With HSE06 hybrid DFT, we obtain for KMg4Sb3 (R-3m, No. 166) ((0001)-plane biaxial strain: +2%) a calculated direct band gap of 1.166 eV, an E_strain of 6.333 meV per atom and a ⟨σ_∥⟩ (tension positive) of 1.602 GPa.
Calculations on Si5C3 (Amm2) (at 12 GPa) with MACE-MPA-0 (machine-learned potential) yield an average volume per atom of 11.3 Å^3/atom.
With RS-DDH, we obtain for Al3P2As (P63mc, No. 186) (using the Ga3P2As cell parameters) a calculated direct band gap of 2.923 eV.
With r2SCAN-L, we obtain for Ti2NbGe6 (C222, No. 21) a N(E) within ~0.2 eV of E_F of 0.359 states/eV per atom.
Calculations on Mg2NiAg (Fm-3m, No. 225) (using the Mg2PtAg cell parameters) with PBEsol+DMFT yield a maximum long-time d-shell magnetic moment in the paramagnetic phase of 0.079 μ_B, a maximum instantaneous local moment of a d shell of 0.870 μ_B and a m*/m_band of 1.210.
Calculations on InCl2I (C2/m, No. 12) with HSE06+D3 yield a lowest zone-center optical phonon frequency (negative if imaginary) of 15.99 cm-1.
In the lab, unstrained PtS (P42/mmc) shows a band gap of 0.64 eV (thermal gap). Calculations on PtS (P42/mmc, No. 131) (+2.25% [001]/[100] shear strain) with DFT-LDA yield a calculated band-gap energy of 0.46 eV.
With r2SCAN+D3(BJ), we obtain for BaRaCaSO6 (F-43m, No. 216) an average volume per atom of 13.1 Å^3/atom.
Calculations on MgScCu2 (Fm-3m, No. 225) ((111)-plane biaxial strain: -1%) with WC yield a N(E) within ~0.2 eV of E_F of 0.688 states/eV per atom and an avg. Fermi velocity v_F of 4.883 10⁵ m/s.
With DFT-LDA, we obtain for SrPt3Ga2 (P6/mmm, No. 191) a N(E) within ~0.2 eV of E_F of 0.247 states/eV per atom.
With BEEF-vdW, we obtain for ordered Al0.25Ga0.75N (Pmm2, No. 25) a lowest zone-center optical phonon frequency (negative if imaginary) of 140.1 cm-1.
Calculations on Nb2Ta (C2/m, No. 12) (uniaxial [100] strain of +1.5%) with MACE-MPA-0 (machine-learned potential) (remark: without LO-TO splitting) yield a highest phonon wavenumber at q = 0 (without LO–TO splitting) of 181 cm-1.
Calculations on Ta2Co3Cu (R-3m) with r2SCAN meta-GGA yield a N(E) within ~0.2 eV of E_F of 0.899 states/eV per atom.
Calculations on In2GeS (R-3m, No. 166) with PET-OMat-S (machine-learned potential) yield an E_form of -0.12 eV atom⁻¹.
With r2SCAN+D3(BJ), we obtain for GaCl2I (C2/m, No. 12) (P = 6 GPa) a lowest zone-center optical phonon frequency (negative if imaginary) of -27.83 cm-1.
With HSE06 hybrid DFT, we obtain for Ag3Tl2BiO6 (C2/m, No. 12) ((100)-plane biaxial strain: +0.8%) an average volume per atom of 17.0 Å^3/atom.
With r2SCAN meta-GGA, we obtain for Ti2RuRh (Fm-3m) an E_form of -0.80 eV atom⁻¹.
Calculations on Y2Ga3Al3 (Pmmm) with DFT (PBEsol) yield a lowest zone-center optical phonon frequency (negative if imaginary) of 91.52 cm-1, an electron-phonon mass enhancement parameter λ of 0.421 and a conduction-electron mean free path at 300 K of 9.765 nm.
Calculations on Cd6S3Se2Te (P31m, No. 157) with Stillinger-Weber (force field) yield a single-crystal elastic constant C44 of 30.63 GPa, a ν (Hill average) of 0.250, a speed of sound (longitudinal, polycrystalline) of 4.293 km/s, a polycrystalline transverse sound velocity of 2.478 km/s and a Debye temperature from elastic constants of 272.4 K.
With SCAN, we obtain for MgNiPtZn (F-43m) (on the lattice of MgIrPtZn) (remark: doubtful: the cells may be in different spin or electronic states, so their differences needn't come from the stated change) a N(E) within ~0.2 eV of E_F of 0.290 states/eV per atom and an avg. Fermi velocity v_F of 7.414 10⁵ m/s.
With DFT (PBEsol), we obtain for Mo2W5 (R-3m, No. 166) an average volume per atom of 15.6 Å^3/atom.
Calculations on LaAuAl6 (P4/mmm, No. 123) with HSE06 hybrid DFT yield a calculated band-gap energy of 0.00 eV.
With HSE06 hybrid DFT, we obtain for AuAg3 (Fmmm) a calculated band-gap energy of 0.00 eV.
With AM05, we obtain for Nb2Ru3Co (R-3m, No. 166) (using the Nb2Fe3Co cell parameters) a N(E) within ~0.2 eV of E_F of 0.988 states/eV per atom.